DFT results

Si(111) with one chemisorbed hydrogen atom on every atop site, one impact of a neutral 25 eV Ar atom, normal incidence, aimed 0.1 Å from the highest Si atom, on a line passing 0.10 Å from an H 1.5 Å above the top and 0.10 Å from an Si at the top, slab at 0 K
functional: r2SCAN molecular dynamics
remark: one trajectory, not a mean
max. Ar depth relative to the highest host atom (positive below, negative above): 0.03 Å
closest-approach distance r_min of the projectile to any hydrogen atom: 1.27 Å
closest-approach distance r_min of the projectile to any silicon atom: 1.97 Å
highest single-atom silicon recoil energy in the target: 6.61 eV
highest single-atom hydrogen recoil energy in the target: 7.01 eV